1. (0001) surface of β-Si3N4 with 6.0 OH and 6.0 NH groups per square nanometre, reaction Ru(PhEt)(Et-chd) → RuC8H12(H)* + C8H10* (addition of the surface's N-H to its Et-chd ligand and its Ru, with what it took from the surface in brackets, in which further bonds part too; Ru(PhEt)(Et-chd) = (1-ethyl-1,4-cyclohexadiene)(ethylbenzene)ruthenium), 1.50 nm² supercell, gas pressure 10 Pa: transition-state theory on HSE06-D3(BJ)//r²SCAN+rVV10 (remark: r2SCAN+rVV10 missed its lab check on sticking probabilities; a by-product's leaving isn't counted; a higher saddle may lie on the way; a lower path may exist; a spin crossing wasn't calculated; other bonds change too; the path runs on past a lower product; the product can fall back, so it assumes a further step that takes 1 s; the slab has a lower form; with estimated vibrations) log10(net TOF / s⁻¹) at 150 °C, without competing reactions -25.0, log10(net TOF / s⁻¹) at 250 °C, without competing reactions -23.2, log10(net TOF / s⁻¹) at 350 °C, without competing reactions -22.0, log10(net TOF / s⁻¹) at 450 °C, without competing reactions -21.1
2. clean ruthenium (0001) surface, reaction Ru(tmm)(CO)3 → Ru(tmm)(CO)2* + CO* (Ru(tmm)(CO)3 = tricarbonyl(trimethylenemethane)ruthenium) at a full inhibitor layer of C6H6 (bound by C6H6 → C6H6*; 2.5 per nm²), less one molecule per cell,, 1.57 nm² supercell, gas pressure 10 Pa: transition-state theory on rev-vdW-DF2//r²SCAN+rVV10 (remark: not checked against measurements; the product can fall back, so it assumes a further step that takes 1 s; with estimated vibrations) log10(net TOF / s⁻¹) at 150 °C, without competing reactions 3.9, log10(net TOF / s⁻¹) at 250 °C, without competing reactions 3.3, log10(net TOF / s⁻¹) at 350 °C, without competing reactions 2.8
3. amorphous Al2O3 with 7.2 OH per nm², reaction Mo(cht)(CO)3 → Mo(cht)(CO)2* + CO (Mo(cht)(CO)3 = tricarbonyl(cycloheptatriene)molybdenum) at a full inhibitor layer of aniline (bound by aniline + OH* → C6H6N* + H2O; 4.5 per nm²), less one molecule per cell,, 1.11 nm² cell, gas at 10 Pa: transition-state theory on HSE06-D3(BJ)//r²SCAN+rVV10 (remark: not checked against measurements; from a constrained structure, not a true saddle; one patch of a glass that a learned potential made; the final products' energy is unknown; the slab has a lower form; with estimated vibrations) log10(net TOF / s⁻¹) at 150 °C, without competing reactions -52.0, log10(net TOF / s⁻¹) at 250 °C, without competing reactions -42.5, log10(net TOF / s⁻¹) at 350 °C, without competing reactions -36.0
4. amorphous SiO2 with 4.1 OH per nm², reaction O-H* + Ru(dmbd)(CO)3 → O-Ru(CO)3(dmbd·H)* (Ru(dmbd)(CO)3 = tricarbonyl(2,3-dimethylbutadiene)ruthenium) at a full inhibitor layer of butylphosphonic acid (bound by BuPO3H2 + OH* → PC4H10O3* + H2O; 3.4 per nm²), less one molecule per cell,, 1.45 nm² cell, gas at 10 Pa: transition-state theory on optB88-vdW//r²SCAN+rVV10 (remark: not checked against measurements; an unconfirmed saddle; one patch of a glass that a learned potential made; the product can fall back, so it assumes a further step that takes 1 s; the slab has a lower form; with estimated vibrations) log10(net TOF / s⁻¹) at 150 °C, without competing reactions -13.1, log10(net TOF / s⁻¹) at 250 °C, without competing reactions -13.3, log10(net TOF / s⁻¹) at 350 °C, without competing reactions -13.4
5. a-WO3 with 4.1 OH/nm² (W native oxide model), reaction O-H* + Ru(tmm)(CO)3 → O-Ru(CO)3(tmm·H)* (Ru(tmm)(CO)3 = tricarbonyl(trimethylenemethane)ruthenium) at a full inhibitor layer of acetic acid (bound by AcOH + OH* → C2H3O2* + H2O; 3.4 per nm²), less one molecule per cell,, 1.46 nm² supercell, gas pressure 10 Pa: transition-state theory on rev-vdW-DF2//r²SCAN+rVV10 (remark: not checked against measurements; from a constrained structure, not a true saddle; one patch of a glass that a learned potential made; the product can fall back, so it assumes a further step that takes 1 s; with estimated vibrations) log10(net TOF / s⁻¹) at 150 °C, without competing reactions -9.4, log10(net TOF / s⁻¹) at 250 °C, without competing reactions -10.3, log10(net TOF / s⁻¹) at 350 °C, without competing reactions -10.8
6. hydroxylated ZrO2(-111) in the monoclinic phase, with 4.5 bridging OH/nm², reaction MoCl5 → MoCl4* + Cl* at a full inhibitor layer of acetic acid (bound by AcOH + OH* → C2H3O2* + H2O; 4.5 per nm²), less one molecule per cell,, 1.33 nm² supercell, gas pressure 10 Pa: transition-state theory on HSE06-D3(BJ)//r²SCAN+rVV10 (remark: not checked against measurements; a higher saddle may lie on the way; an unconfirmed saddle; the product can fall back, so it assumes a further step that takes 1 s; with estimated vibrations) log10(net TOF / s⁻¹) at 250 °C, without competing reactions -4.9, log10(net TOF / s⁻¹) at 400 °C, without competing reactions -6.9, log10(net TOF / s⁻¹) at 550 °C, without competing reactions -8.2
7. clean molybdenum (110) surface, reaction MoOCl4 → MoCl4* + O* at a full inhibitor layer of acetylacetone (enol) (bound by Hacac → C5H7O2* + ½ H2; 3.3 per nm²), 1.54 nm² supercell, gas pressure 10 Pa: transition-state theory on rev-vdW-DF2//r²SCAN+rVV10 (remark: not checked against measurements; each molecule is taken to wait as the bound ion; from a constrained structure, not a true saddle; other bonds change too; the adsorbed precursor is ionized, so this holds only at about one per cell; the inhibitors move aside, over an unknown barrier; the product can fall back, so it assumes a further step that takes 1 s; with estimated vibrations) log10(net TOF / s⁻¹) at 250 °C, without competing reactions -9.8, log10(net TOF / s⁻¹) at 400 °C, without competing reactions -8.8, log10(net TOF / s⁻¹) at 550 °C, without competing reactions -9.6
8. clean TiN(100), reaction [Cl]* + Ru(EtCp)2 → EtCp* + [Cl]Ru(EtCp) (Ru(EtCp)2 = bis(ethylcyclopentadienyl)ruthenium) at a full inhibitor layer of dichlorodimethylsilane (bound by SiMe2Cl2 → SiC2H6Cl* + Cl*; 1.7 per nm²), less one molecule per cell,, 1.78 nm² supercell, gas pressure 10 Pa: transition-state theory on rev-vdW-DF2//r²SCAN+rVV10 (remark: not checked against measurements; with estimated vibrations) log10(net TOF / s⁻¹) at 150 °C, without competing reactions -28.8, log10(net TOF / s⁻¹) at 250 °C, without competing reactions -22.7, log10(net TOF / s⁻¹) at 350 °C, without competing reactions -18.7
9. bare W(110), reaction [C3H8N]* + HfCp(NMe2)3 → NMe2* + [C3H8N]Hf(C5H5)(NMe2)2* (HfCp(NMe2)3 = (cyclopentadienyl)tris(dimethylamido)hafnium) at a full inhibitor layer of trimethylamine (bound by NMe3 → C3H8N* + ½ H2; 3.4 per nm²), less one molecule per cell,, 1.48 nm² cell, gas at 10 Pa: transition-state theory on rev-vdW-DF2//r²SCAN+rVV10 (remark: not checked against measurements; a product has no bond to the surface, and might desorb; with estimated vibrations) log10(net TOF / s⁻¹) at 150 °C, without competing reactions -29.7, log10(net TOF / s⁻¹) at 250 °C, without competing reactions -25.4, log10(net TOF / s⁻¹) at 350 °C, without competing reactions -22.4
10. clean platinum (111) surface, reaction [C6H15O3Si]* + Hf(NMe2)4 → NMe2* + [C6H15O3Si]Hf(NMe2)3* (Hf(NMe2)4 = tetrakis(dimethylamido)hafnium) at a full inhibitor layer of trimethoxy(propyl)silane (bound by Si(nPr)(OMe)3 → SiC6H15O3* + ½ H2; 1.8 per nm²), 1.67 nm² supercell, gas pressure 10 Pa: transition-state theory on r²SCAN+rVV10 (remark: not checked against measurements; an unconfirmed saddle; the product can fall back, so it assumes a further step that takes 1 s; with estimated vibrations) log10(net TOF / s⁻¹) at 150 °C, without competing reactions -16.2, log10(net TOF / s⁻¹) at 250 °C, without competing reactions -16.7, log10(net TOF / s⁻¹) at 350 °C, without competing reactions -16.9
11. a-Ta2O5 (4.7 OH/nm²), reaction O-H* + MoO2Cl2 → O-MoO2Cl* + HCl at a full inhibitor layer of butylphosphonic acid (bound by BuPO3H2 + OH* → PC4H10O3* + H2O; 4.7 per nm²), less one molecule per cell,, 1.27 nm² supercell, gas pressure 10 Pa: transition-state theory on ωB97M-V//r²SCAN+rVV10 (remark: not checked against measurements; one patch of a glass that a learned potential made; the reference layer relaxed to a lower form; the slab has a lower form; with estimated vibrations) log10(net TOF / s⁻¹) at 250 °C, without competing reactions -8.0, log10(net TOF / s⁻¹) at 400 °C, without competing reactions -6.4, log10(net TOF / s⁻¹) at 550 °C, without competing reactions -5.3
12. amorphous TiO2 with 4.1 OH per nm², reaction O-H* + MoCl5 → O-MoCl4* + HCl at a full inhibitor layer of bis(dimethylamino)dimethylsilane (bound by SiMe2(NMe2)2 + H* → SiC4H12N* + C2H7N; 2.0 per nm²), less one molecule per cell,, 1.46 nm² cell, gas at 10 Pa: transition-state theory on rev-vdW-DF2//r²SCAN+rVV10 (remark: not checked against measurements; one patch of a glass that a learned potential made; with estimated vibrations) log10(net TOF / s⁻¹) at 250 °C, without competing reactions 3.0, log10(net TOF / s⁻¹) at 400 °C, without competing reactions 2.2, log10(net TOF / s⁻¹) at 550 °C, without competing reactions 1.7
13. a-HfO2 (6.7 OH/nm²), reaction [CH3S]* + Hf(NMe2)4 → NMe2* + [CH3S]Hf(NMe2)3 (Hf(NMe2)4 = tetrakis(dimethylamido)hafnium) at a full inhibitor layer of methanethiol (bound by MeSH + OH* → CH3S* + H2O; 3.3 per nm²), less one molecule per cell,, 1.19 nm² supercell, gas pressure 10 Pa: transition-state theory on HSE06-D3(BJ)//r²SCAN+rVV10 (remark: not checked against measurements; from a constrained structure, not a true saddle; in the adsorbed product the ligand only bridges to the surface; one patch of a glass that a learned potential made; the products lie above the transition state; with estimated vibrations) log10(net TOF / s⁻¹) at 150 °C, without competing reactions -1.5, log10(net TOF / s⁻¹) at 250 °C, without competing reactions 0.5, log10(net TOF / s⁻¹) at 350 °C, without competing reactions 0.8
14. Si(100)-(2×1):Cl with one Cl per dimer atom, reaction Cl* + BuSH → SBu* + HCl (BuSH = butanethiol), 1.18 nm² supercell, gas pressure 10 Pa: transition-state theory on HSE06-D3(BJ)//r²SCAN+rVV10 (remark: r2SCAN+rVV10 missed its lab check on sticking probabilities; the saddle covers only part of the step) log10(net TOF / s⁻¹) at 150 °C, without competing reactions -5.9, log10(net TOF / s⁻¹) at 250 °C, without competing reactions -5.0, log10(net TOF / s⁻¹) at 350 °C, without competing reactions -4.4, log10(net TOF / s⁻¹) at 450 °C, without competing reactions -4.0
15. bare C54-TiSi2(001), reaction MoO2Cl2 → MoOCl* + O* + Cl* (in which further bonds part too), 1.57 nm² cell, gas at 10 Pa: transition-state theory on optB88-vdW//r²SCAN+rVV10 (remark: r2SCAN+rVV10 missed its lab check on sticking probabilities; a lower path may exist; other bonds change too; the slab has a lower form; with estimated vibrations) log10(net TOF / s⁻¹) at 150 °C, without competing reactions 4.3, log10(net TOF / s⁻¹) at 250 °C, without competing reactions 4.2, log10(net TOF / s⁻¹) at 350 °C, without competing reactions 4.1, log10(net TOF / s⁻¹) at 450 °C, without competing reactions 4.0
16. clean copper (111) surface, reaction [C5H7O2]* + Hf(NMe2)4 → NMe2* + [C5H7O2]Hf(NMe2)3* (Hf(NMe2)4 = tetrakis(dimethylamido)hafnium) at a full inhibitor layer of acetylacetone (enol) (bound by Hacac → C5H7O2* + ½ H2; 2.7 per nm²), 1.48 nm² supercell, gas pressure 10 Pa: transition-state theory on rev-vdW-DF2//r²SCAN+rVV10 (remark: not checked against measurements; a product has no bond to the surface, and might desorb; an unconfirmed saddle; includes a rearrangement of the surface; the product can fall back, so it assumes a further step that takes 1 s; with estimated vibrations) log10(net TOF / s⁻¹) at 150 °C, without competing reactions -2.7, log10(net TOF / s⁻¹) at 250 °C, without competing reactions -4.2, log10(net TOF / s⁻¹) at 350 °C, without competing reactions -6.4
17. amorphous RuO2 film on Ru(0001) bearing 3.8 OH/nm² (model of the native oxide on Ru), reaction O-H* + Hf(NMe2)4 → O-Hf(NMe2)3* + HNMe2 (Hf(NMe2)4 = tetrakis(dimethylamido)hafnium) at a full inhibitor layer of (dimethylamino)trimethylsilane (bound by SiMe3(NMe2) + H* → SiC3H9* + C2H7N; 2.5 per nm²), 1.57 nm² supercell, gas pressure 10 Pa: transition-state theory on rev-vdW-DF2//r²SCAN+rVV10 (remark: not checked against measurements; a surface atom is drawn up, over an unknown barrier; from a constrained structure, not a true saddle; its electronic state is in doubt; one patch of a glass that a learned potential made; the separated products may be too high; the top may be a constrained point on the way into the layer; with estimated vibrations) log10(net TOF / s⁻¹) at 150 °C, without competing reactions -14.1, log10(net TOF / s⁻¹) at 250 °C, without competing reactions -12.4, log10(net TOF / s⁻¹) at 350 °C, without competing reactions -11.3
18. Cu2O(100) surface bearing 5.6 bridging OH groups per nm², representing the native oxide of copper, reaction O-H* + SiMe2(NMe2)2 → O-SiMe2(NMe2)* + HNMe2 (SiMe2(NMe2)2 = bis(dimethylamino)dimethylsilane), 1.43 nm² supercell, gas pressure 10 Pa: transition-state theory on optB88-vdW//r²SCAN+rVV10 (remark: r2SCAN+rVV10 missed its lab check on sticking probabilities) log10(net TOF / s⁻¹) at 150 °C, without competing reactions -1.4, log10(net TOF / s⁻¹) at 250 °C, without competing reactions -1.7, log10(net TOF / s⁻¹) at 350 °C, without competing reactions -1.9, log10(net TOF / s⁻¹) at 450 °C, without competing reactions -2.0